LaYP2 (R-3m), (11-20) surface, 10.2 Å film / vdW-DF-C09 / workfunction: 3.36 eV
SrRhZn (P4/nmm), (100) surface, 11.2 Å film / AM05 / workfunction: 2.14 eV
ZnSr, (001)-oriented slab, about 12 Å thick, with Cd for the outermost Zn / DFT (PBEsol) / workfunction: 2.92 eV
MoVC2 (P-3m1), (10-10) surface, 9.9 Å film / r2SCAN+D3(BJ)-ATM / workfunction: 4.60 eV
BaNbRhAs2 (I-4m2), (100) surface, 10.2 Å film / DFT (r2SCAN) / workfunction: 3.85 eV
(101) CoSc4 surface (#87), 5.9 Å film / GAM / workfunction: 3.28 eV
HfCrN (P4/nmm), (100) surface, 4.6 Å film / PBEsol+SOC (remark: doubtful) / workfunction: 3.95 eV
Sr4ZnIn, (110) film, about 8 Å thick / optB88-vdW / workfunction: 2.95 eV
(100) Ni2MgCa2 surface (#71), 10.3 Å film / DFT (r2SCAN) / workfunction: 3.04 eV
Fe5Si (Cmmm), (010) surface, 5.9 Å film / hybrid DFT (HSE06) (remark: doubtful) / workfunction: 4.95 eV
(11-20) SnHf6C surface (#148), 12.7 Å film / DFT (r2SCAN) / workfunction: 3.66 eV
CrSb3S8 (#166), two-dimensional structure, 2 layers / rVV10 / workfunction: 5.74 eV
NbVS5 (P21/m), sheet, 1 layer / vdW-DF2 / workfunction: 5.19 eV
(111) Cd3Zr surface (#221), 12.5 Å film / DFT (r2SCAN) / workfunction: 3.68 eV
Ti6AuGa5 (Immm), (001) surface, 11.8 Å film / DFT (r2SCAN) / workfunction: 4.18 eV
(110) CaLi2Ge surface (#225), 13.9 Å film / DFT (PBEsol) (remark: doubtful) / workfunction: 2.86 eV
Ti2Co2Pd (P4/mbm), (100) surface, 6.7 Å film / BEEF-vdW / workfunction: 4.08 eV
Ni2TiHf, (11-20)-oriented slab, about 8 Å thick (on the ordered crystal's own axes), with Pt for the outermost Ni / DFT (r2SCAN) / workfunction: 4.16 eV
SnNi2Y2, (010)-oriented slab, about 11 Å thick, with Pd for the outermost Ni / hybrid DFT (HSE06) / workfunction: 3.76 eV
Hf2CuGe (P21/m), (001) surface, 14.0 Å film / DFT (PBEsol) / workfunction: 3.52 eV
(110) Ag3AuY2 surface (#99), 10.4 Å film / DFT (PBEsol) / workfunction: 3.70 eV
Co3AuSn2, (10-10) film, about 11 Å thick (on the ordered crystal's own axes), with Bi for the outermost Sn / DFT (r2SCAN) (remark: doubtful) / workfunction: 3.98 eV
(10-10) AlPt2Y surface (#194), 3.7 Å film / DFT (r2SCAN) / workfunction: 3.48 eV
NbIr3 (P63/mmc), (0001) surface, 8.9 Å film / TM / workfunction: 5.35 eV
(110) Ru2TiSi surface (#225), 18.9 Å film / DFT (LDA) / workfunction: 4.68 eV
(10-10) Zn6Au3Ca2 surface (#189), 19.8 Å film / r2SCAN+SOC / workfunction: 3.76 eV
(110) SnAuYCa surface (#216), 7.8 Å film / hybrid DFT (HSE06) (remark: doubtful) / workfunction: 3.37 eV
GaNi3Mn, (110)-oriented slab, about 8 Å thick (on the ordered crystal's own axes) / DFT (r2SCAN) (remark: doubtful) / workfunction: 4.52 eV
(100) NbVO4 surface (#35), 9.9 Å film / hybrid DFT (HSE06) / workfunction: 4.51 eV
(110) Pd4Pt surface (#87), 13.0 Å film / DFT (PBEsol) / workfunction: 4.91 eV
(010) Pd2WNbSi2 surface (#11), 3.7 Å film / hybrid DFT (HSE06) / workfunction: 4.72 eV
InBi (Pmmn), (010) surface, 11.3 Å film / DFT (LDA) / workfunction: 4.16 eV